AlBa2PbS6 (space group P4/mmm) | SCAN+rVV10 | calculated band gap Eg 0.0 eV